DFT results

Q: What does PET-OMAD-S (machine-learned potential) give for LaPt2Ge2 (space group I4/mmm) (remark: without LO-TO splitting)?
A: The top zone-centre optical mode is 241 cm⁻¹.